Simulation summary

ordered Zr0.5Ti0.5SeTe (Pm, no. 6), two-dimensional crystal, 1 ML
functional: PET-OMAD-S (machine-learned potential)
remark: doubtful: it includes the strain energy of another functional's geometry
E_form: -0.98 eV/atom